Calculated properties

Crystal & Space group & Case & Method & Remark & Result \\
\hline
H$_2$O(ads) on freestanding ML-MoSe$_2$ & - & coverage 0.66 per nm², intact & r²SCAN+rVV10 & - & shortest non-bonded adsorbate H to surface Se distance 2.89 Å; largest change in O-H bond length on adsorption 0.002 Å \\
intermediate in the aqueous cleavage of the Y-O bond of Y(OH)2(H2O)-OSi(OH)3 (a cluster model of a silicate of Y) by HCl & - & 3 further explicit waters, etchant at 1 mol/L, its parts already together, a path on which the metal first binds the new group; at this point: with the bond whole and a new group other than water on the metal & B3LYP-D4/C-PCM & - & Y–O_LG distance (LG: leaving group) 2.206 Å; d(Y–Cl) of the new bond 2.643 Å; entering group–reaction centre–leaving group bond angle 100 degrees \\
van der Waals stack of two oppositely oriented PtS$_2$ monolayers in the AbC AcB arrangement & - & sites lettered from the bottom, anions in capitals, in an applied vertical field D/ε0, positive upward, atoms held fixed & rev-vdW-DF2 & not checked against measurements & calculated band-gap energy at 2 V/nm 1.041 eV \\
gaseous SeCl(NEtMe) & - & name: chloro(ethylmethylamido)selenium & B2GP-PLYP-D3(BJ)//ωB97X-D3(BJ) & not checked against measurements & vertical IP 8.59 eV; AEA to a weakly bound anionic complex of fragments 1.69 eV; vertical detachment energy of the anion (weakly bound fragments) 4.16 eV \\
InGaZnO$_4$ in a low-density amorphous state at 5.53 g/cm³ & - & O atom (bonded to 1 In and 2 Zn at 1.96 to 2.06 Å), defect-free, quenched sample 5 & LAK on r²SCAN geometries & such values missed their lab check; a learned potential made the glass; the sign means little, as η is near 1 & C_Q(¹⁷O) 4.89 MHz \\
polar Pca2₁ phase of HfO$_2$ with 12.5 cat.% La and 12.5 cat.% Nb & - & stress-free, one quasi-random Hf24La4Nb4O64 cell & r²SCAN+rVV10 & - & effective coordination number of O 3.1; mean bond length of oxygen atoms 2.128 Å \\
4-atom Al cluster on θ-TaN(0001) with a full layer of NH in the sites of the next N & - & lowest form found, unreacted with the surface & PBEsol & the same calculation in r2SCAN+rVV10 missed its lab check; rests on an intact structure that is metastable against reacting with the surface; an idealized termination & E$_b$/n relative to isolated adatoms (positive = attractive) -0.50 eV; energy to remove one atom from the cluster as an isolated adatom -0.57 eV; formation energy per metal atom (reference: bulk metal) 0.52 eV; energy released per atom on forming the adsorbed cluster from free gas-phase atoms (positive if exothermic) 3.29 eV; ΔE of fission into supported clusters of size 2 and 2 -0.77 eV \\
bcc Mo(110) / 7.5 N atoms per nm² / CsCl-type NiAl(110) junction & - & listed from the bottom up, matched at 9:6 surface cells, strained by up to 2.5%, each crystal's close-packed rows turned from the last one's by 16° & r2SCAN & this method missed its lab check; an idealized interface; the parted faces rebuild; a lower structure may exist & lowest work of separation over all cuts 2.28 J/m² \\
dissociative electron ionisation of an isolated BCl$_2$(NSi$_2$H$_6$) molecule giving neutral BCl(NSi$_2$H$_6$), Cl⁺ and 2 outgoing electrons & - & - & PBE0-D3(BJ)//ωB97X-D3(BJ) & not checked against measurements & reaction threshold energy from thermochemistry at 0 K 18.03 eV \\
TaAs & I41md & free-standing 1.24 nm diameter [100] nanowire, 24 atoms per repeat, as Ta12As12 & RPBE on rescaled r²SCAN geometries & this method missed its lab check on elements' work functions; partly reconstructed from the ideal cut & electron work function 4.14 eV \\
gas-phase reaction [SnF4]2 → 2 SnF4 & - & - & r²SCAN-D4//PBE0-D3(BJ) & - & Δ$_{diss}$H(298 K) 84.2 kJ mol⁻¹ \\
thermal ALD of WSi$_2$ on Si-terminated tetragonal WSi$_2$(112) using WOCl$_4$, SiCl$_4$ and H$_2$ in sequence & - & doses: 10 Pa for 2 s then 100 Pa for 10 s then 100 Pa for 10 s, with 5 s purges & a mean-field microkinetic model on rev-vdW-DF2 (worse than guessing on published processes) & this model missed its lab check; some by-products' volatility is assumed; saturation is unsure, as dense layers rebuild the surface; no growth of WSi2, with solid SiO2 favoured; that may be false, as this functional puts deposition too far uphill & net per-cycle Si growth at 100 °C 0.00 atoms/nm²; net per-cycle W growth at 100 °C 0.00 atoms/nm² \\